{"formula": "Al(N(CH3)2)Cl2* → Al(N(CH3)2)Cl* + Cl* on the Al-terminated RuAl(100) surface", "xc": "rev-vdW-DF2", "Al-Cl bond length in the transition state (breaking bond) [angstrom]": 3.96, "magnitude of the imaginary frequency at the transition state in the rigid-slab approximation [cm^-1]": 15, "net Bader charge of the adsorbate at the transition state [e]": -0.60, "ZPE correction to E_a,fwd [eV]": -0.03}
{"formula": "AlCl2(ads) → AlCl(ads) + Cl(ads) on the Co(0001) surface", "xc": "rev-vdW-DF2", "Al-Cl bond length in the transition state (breaking bond) [angstrom]": 2.35, "magnitude of the imaginary frequency at the transition state in the rigid-slab approximation [cm^-1]": 23, "net Bader charge of the adsorbate at the transition state [e]": 0.36, "ZPE correction to E_a,fwd [eV]": -0.01}
{"formula": "the reaction AlCpCl* → Al(Cp)* + Cl* on Al/Co-terminated CoAl(110)", "xc": "rev-vdW-DF2", "Al-Cl bond length in the transition state (breaking bond) [angstrom]": 2.79, "magnitude of the imaginary frequency at the transition state in the rigid-slab approximation [cm^-1]": 103, "net Bader charge of the adsorbate at the transition state [e]": -0.57, "ZPE correction to E_a,fwd [eV]": -0.02}
{"formula": "AlCl3(ads) → AlCl2(ads) + Cl(ads) on the Mo(321) surface", "xc": "rev-vdW-DF2", "remark": "it probably has a faster way to split", "Al-Cl bond length in the transition state (breaking bond) [angstrom]": 2.52, "magnitude of the imaginary frequency at the transition state in the rigid-slab approximation [cm^-1]": 105, "net Bader charge of the adsorbate at the transition state [e]": -0.67, "ZPE correction to E_a,fwd [eV]": -0.01}
{"formula": "surface reaction Al(C2H5)Cl_ads → Al(C2H5)_ads + Cl_ads on Al3Sc(111), Al/Sc termination", "xc": "rev-vdW-DF2", "Al-Cl bond length in the transition state (breaking bond) [angstrom]": 3.11, "magnitude of the imaginary frequency at the transition state in the rigid-slab approximation [cm^-1]": 50, "net Bader charge of the adsorbate at the transition state [e]": -0.37, "ZPE correction to E_a,fwd [eV]": -0.01}
{"formula": "the reaction Al(N(CH3)2)Cl* → Al(N(CH3)2)* + Cl* on Al/Ir-terminated IrAl(110)", "xc": "rev-vdW-DF2", "Al-Cl bond length in the transition state (breaking bond) [angstrom]": 2.68, "magnitude of the imaginary frequency at the transition state in the rigid-slab approximation [cm^-1]": 93, "net Bader charge of the adsorbate at the transition state [e]": 0.61, "ZPE correction to E_a,fwd [eV]": -0.04}
{"formula": "elementary step AlCl3* + * → AlCl2* + Cl* on θ-CuAl2(001) with Al termination", "xc": "rev-vdW-DF2", "Al-Cl bond length in the transition state (breaking bond) [angstrom]": 3.22, "magnitude of the imaginary frequency at the transition state in the rigid-slab approximation [cm^-1]": 60, "net Bader charge of the adsorbate at the transition state [e]": -1.49, "ZPE correction to E_a,fwd [eV]": -0.02}
{"formula": "AlCl2I(ads) → AlClI(ads) + Cl(ads) on Al-terminated Al3Ti(110)", "xc": "rev-vdW-DF2", "Al-Cl bond length in the transition state (breaking bond) [angstrom]": 3.10, "magnitude of the imaginary frequency at the transition state in the rigid-slab approximation [cm^-1]": 69, "net Bader charge of the adsorbate at the transition state [e]": -1.48, "ZPE correction to E_a,fwd [eV]": -0.01}
{"formula": "AlCl3(ads) → AlCl2(ads) + Cl(ads) on Al-terminated Al3Ta(110)", "xc": "rev-vdW-DF2", "Al-Cl bond length in the transition state (breaking bond) [angstrom]": 5.23, "magnitude of the imaginary frequency at the transition state in the rigid-slab approximation [cm^-1]": 23, "net Bader charge of the adsorbate at the transition state [e]": -1.22, "ZPE correction to E_a,fwd [eV]": -0.02}
{"formula": "the reaction Al(CH3)2Cl* → Al(CH3)2* + Cl* on Al/Rh-terminated RhAl(110)", "xc": "rev-vdW-DF2", "Al-Cl bond length in the transition state (breaking bond) [angstrom]": 2.86, "magnitude of the imaginary frequency at the transition state in the rigid-slab approximation [cm^-1]": 48, "net Bader charge of the adsorbate at the transition state [e]": 0.16, "ZPE correction to E_a,fwd [eV]": -0.02}
{"formula": "decomposition of adsorbed Al(N(CH3)2)Cl2 to adsorbed Al(N(CH3)2)Cl and an adsorbed chlorine atom on the aluminum-terminated (110) surface of γ-TiAl", "xc": "rev-vdW-DF2", "Al-Cl bond length in the transition state (breaking bond) [angstrom]": 3.40, "magnitude of the imaginary frequency at the transition state in the rigid-slab approximation [cm^-1]": 50, "net Bader charge of the adsorbate at the transition state [e]": -1.44, "ZPE correction to E_a,fwd [eV]": -0.02}